{"formula": "(101) kesterite Cu2BeSnS4 surface", "xc": "DFT-r2SCAN", "remark": "may be polar", "specific surface energy [J/m²]": 0.6}